Computed values

Formula; Symmetry; System; Theory; Remark; Result
GeSc2Se2Te2; I-4m2; +2.25% uniaxial strain along [100]; PBE; doubtful: the gap is so narrow that the bands may be inverted; direction-averaged hole mass m_h (harmonic mean) 0.430 m0
La2Mn2O7; Fd-3m, no. 227; -; vdW-DF-cx; -; "direction-averaged hole mass m_h (harmonic mean) 2.154 m0; max. atomic spin moment m_s 2.752 μ_B"